Compound  Space group  System  Theory  Remark  Result  experiment
tetragonal CrTaO4  I4_1md  (110) facet, 9.3 Å thick  PBEsol  -  surface energy 1.32 J/m2  -
cubic NaTh3  Pm-3m  neutral Na vacancy defect, 32-atom supercell, Na-rich conditions  SevenNet-l3i5 (machine-learned potential)  -  formation energy -0.18 eV  -
MgO  Fm-3m  (001) surface, 8.3 Å film  PBEsol  doubtful: it includes the strain energy of another functional's geometry  surface energy 0.94 J/m2  surface energy = 1.2 J/m² (rock-salt, (001) face)
WReS3Te  P21/m  sheet, 3 layers  rVV10  doubtful  work function 4.84 eV  -
monoclinic HfZrO4  P2_1/c  (001) facet, 8.0 Å thick  PBEsol  -  electron affinity 2.99 eV  -
monoclinic Co2Ag2SiGe3  Pm  -  PBEsol  -  calculated band gap 0.00 eV  -
tetragonal BaRuNiAs2  I-4m2  neutral Ru vacancy defect, 25-atom cell, μ_i = μ_i(pure element)  MACE-MPA-0 (machine-learned potential)  -  formation energy 0.77 eV  -
monoclinic Hf2ZrTiS8  P2/m  -  rev-vdW-DF2  doubtful: it includes the strain energy of another functional's geometry  energy of mixing from HfZrS4 and HfTiS4 in the P-3m1 structure 2.567 meV/atom  -
monoclinic Li2FeCoO4  C2/m  (010) facet, 4.2 Å thick  PBEsol  -  work function 4.34 eV  -
cubic Hf3TiN4  Pm-3m  Nb substitutional on Ti, 1 in every 4 substituted  WC  -  density of states within about 0.4 eV of the Fermi level 0.360 states/eV per atom  -
cubic PbBi  Fm-3m  (001) facet, 6.4 Å thick  PET-OMAD-S (machine-learned potential)  -  surface energy 0.14 J/m2  -
rhombohedral Cu3AgO2  R-3m  -  r2SCAN  -  bulk modulus 84 GPa  -